Simulation summary

clean W(110) surface, reaction Hf(MeCp)2Me(OMe) → Hf(MeCp)2(OMe)* + Me* (Hf(MeCp)2Me(OMe) = methoxo(methyl)bis(methylcyclopentadienyl)hafnium), lateral cell area 1.13 nm², under 10 Pa of gas
functional: transition-state theory on optB88-vdW//r2SCAN+rVV10
remark: r2SCAN+rVV10 missed its lab check on sticking probabilities; a lower path may exist; crowded by its periodic images; the adsorbed molecule has a nearly broken bond; the saddle may be that of another motion
log10 of the net rate per site in s⁻¹, ignoring competing reactions (150 °C): 4.1
log10 of the net rate per site in s⁻¹, ignoring competing reactions (250 °C): 4.1
log10 of the net rate per site in s⁻¹, ignoring competing reactions (350 °C): 4.0
log10 of the net rate per site in s⁻¹, ignoring competing reactions (450 °C): 4.0